Calculated properties

compound & space group & method & result & measured \\
\hline
tetragonal perovskite PTO & - & r²SCAN+U & calculated density 7.60 g/cm^3; formation energy with respect to competing phases -21 meV atom⁻¹ & density = 7.94 g/cm³ (tetragonal, calculated from crystal structure) \\
indium monosulfide & Fm-3m & DFT (r2SCAN) & calculated density 5.45 g/cm^3; formation energy with respect to competing phases 167 meV atom⁻¹; cohesion energy 3.20 eV/atom; D(EF) 0.51 per eV per atom & InS (Pnnm): density = 5.18 g/cm³ \\